When Nd(OH)2F [P21/m] is calculated with r²SCAN+rVV10, the bulk modulus B_0 is 73 GPa.